DFT results

* AlSb (F-43m) with Zn on 6.25% of the Al sites (1.1×10²¹ cm⁻³), periodic array of neutral dopants, at the undoped r2SCAN+rVV10 lattice, no spin-orbit coupling: TASK on r²SCAN geometries (remark: the same calculation in HSE06 missed its lab check) optical mass m_opt of the pristine host in the rigid-band approximation (RBA) at equivalent hole doping 0.435 m_e, unscreened plasma energy of the undoped host in the rigid-band approximation at the same hole concentration 1.84 eV
* GaP (F-43m) with 6.25% of the Ga atoms replaced by Si (1.5×10²¹ cm⁻³), neutral dopants in a periodic supercell, undoped r2SCAN lattice parameters, without SOC: DFT-r2SCAN (remark: the same calculation in HSE06 missed its lab check) optical mass for the same number of electrons added to the frozen bands of the undoped host 0.402 m_e, bare plasma frequency ωp of the pristine host under rigid-band n-type doping to the same carrier density 2.30 eV
* 2H-MoSe2 (P63/mmc) with Sb on 1% of the Se sites (3.2×10²⁰ cm⁻³), bulk layered crystal, periodic array of neutral dopants, at the undoped r2SCAN+rVV10 lattice, no spin-orbit coupling: LAK on r²SCAN+rVV10 geometries (remark: the same calculation in HSE06 missed its lab check) optical mass m_opt of the pristine host in the rigid-band approximation (RBA) at equivalent hole doping 0.944 m_e, unscreened plasma energy of the undoped host in the rigid-band approximation at the same hole concentration 0.687 eV
* boron-doped diamond (Fd-3m, 0.781% of C sites substituted, 1.4×10²¹ cm⁻³), neutral dopants in a periodic supercell, undoped r2SCAN lattice parameters, without SOC: HSE06 on r²SCAN geometries (remark: this method missed its lab check) optical mass m_opt of the pristine host in the rigid-band approximation (RBA) at equivalent hole doping 0.496 m_e, unscreened plasma energy of the undoped host in the rigid-band approximation at the same hole concentration 1.96 eV